Computed values

| crystal | space group | system | theory | remark | result |
|---|---|---|---|---|---|
| hydroxylated α-Al2O3(0001), with 15.3 bridging OH per nm² | - | C atom (in a molecule with no bond to the surface; bonded to 3 H and Si; one of 2 alike) of intact adsorbed SiMe2(NMe2)2, coverage 0.73 per nm² | PBEsol ΔSCF on r2SCAN+rVV10 geometries | not checked against measurements | C 1s binding energy shift relative to C bonded to 3 H and one Si in gas-phase SiMe2(NMe2)2 -0.68 eV |
| beta-trisilicon tetranitride | #176 | Ti–vacancy defect pair (Ti_Si–Vac_N), N site in a shell of 3 Si, mean radius 1.73 Å, charge states +3 and +2 with net moments of 0 μB and 1 μB respectively, the +2 state being metastable | HISS | it has rearranged away from the named sites; one charge is never the lowest (negative U); such barriers missed their lab check, and real ones can be far lower | hole capture barrier Eb (classical, CCD, initial charge state q = +2) 0.15 eV; Marcus-theory energy barrier to hole capture, initial charge +2 0.15 eV |
| amorphous gallium-zinc oxide (2:1 Ga:Zn) | - | H atom (of a hydroxyl; nearest O at 0.963 and 2.61 Å; its O has Ga at 1.89 Å (which has 5 O)) at interstitial H (charge -1; as a hydroxyl; nearest metals Ga at 2.4 Å, Zn at 2.7 Å, Ga at 2.8 Å, Ga at 3.0 Å and Ga at 3.0 Å) | HSE06 on r2SCAN geometries | such values missed their lab check, which had only other elements; a learned potential made the glass; metals trap two of the electrons | NQCC C_Q for ²H 0.314 MHz; η (EFG) 0.05 |
| vacant O site near the amorphous HfO2/monolayer MoS2 interface | - | a-HfO2 side, 6.1 Å from interface 2, site with 3 Hf nearest neighbors | HSE06+D3(BJ) | one site in one model | integrated spin density in charge state +1 1 μB; shortest Hf···Hf separation across the vacancy, charge state +1 3.47 angstrom; maximum Hirshfeld spin moment on a single atom (Hf), charge state +1 0.56 μB |
| ordered Hf0.5Zr0.5O2 | #7 | La–Y defect pair (La_Hf–Y_Hf), polar orthorhombic phase, Hf and Zr in alternate (001) planes, charge -1, spin 1/2, about C1 symmetry, nucleus: O with 2 Hf at 2.05 to 2.14 Å and 1 Zr at 2.16 Å, 4.58 Å from the atom with the most spin | PBEsol on HSE06 geometries | this charge is never the stable one | ¹⁷O A_iso -3.23 MHz; ¹⁷O anisotropic HFCC A_aniso (A∥ = A_iso + 2A_aniso) -7.60 MHz; nuclear quadrupole coupling constant of ¹⁷O 1.08 MHz; spin-up minus spin-down electron count in the atom's Voronoi cell 0.048 electrons |
| excess argon atom in a-TiSi | - | one simulation cell, preferred (lowest-energy) site, with Ti at 2.63, 3.04, 3.14, 3.18, 3.26 Å, ZPE neglected | r2SCAN meta-GGA | not checked against measurements; a most stable site has a host atom moved to another place, and a lower one may have been missed; a learned potential made the glass | solution energy at the most stable site per atom, from Ar gas 4.43 eV |
| gas-phase abstraction TiCpCl3 + SiCl3 → TiCpCl2 + SiCl4 | - | - | PW6B95-D3(BJ)//ωB97X-D3(BJ) | the same calculation in ωB97M-V missed its lab check on transition metals' reaction enthalpies | heat of reaction ΔH at 298 K -109.3 kJ/mol |
| amorphous indium-gallium oxide (2:1 In:Ga) | - | In atom (bonded to 5 O; to 6 O without the defect; 3.93 Å from the defect) at an O vacancy holding two H (charge 0; as two H on metals; the missing O was bonded to 2 In and 2 Ga; nearest metals In at 1.9 Å, Ga at 2.1 Å, In at 2.1 Å, Ga at 2.9 Å and Ga at 3.4 Å) | r2SCAN meta-GGA | not checked against measurements; a learned potential made the glass; includes a lasting rearrangement of the glass; with the core hole its sign may differ | initial-state In 1s core-level shift (CLS) from the mean In binding energy in the defect-free film 0.10 eV; initial-state In 1s core-level binding energy shift relative to the same atom in the defect-free structure 0.09 eV |